molysite (ferric chloride), atomically thin sheet, layer count 3; DFT-LDA (remark: not the ground state); maximum atom-resolved spin moment 3.672 μB
fcc platinum, neutral N in an interstitial position (N(i)), 27-site supercell; DFT (PBEsol) (remark: doubtful); near-Fermi-level density of states (DOS, window half-width ≈ 0.4 eV) 1.276 states/eV per atom
fergusonite yttrium niobate (C2/c, #15), (010) surface plane, 10.9 Å thick; DFT (PBE) (remark: doubtful: it includes the strain energy of another functional's geometry); surface energy σ 1.1 J m⁻²
rhombohedral CoMo3Ta3W2 (R3, #146); DFT (PBE); near-Fermi-level density of states (DOS, window half-width ≈ 0.4 eV) 0.750 states/eV per atom; spin polarisation near the Fermi level 7.72 %; maximum atom-resolved spin moment 1.277 μB; excess enthalpy over a mechanical mixture of P3m1 TaWMo and P3m1 TaCoMo 23.43 meV/atom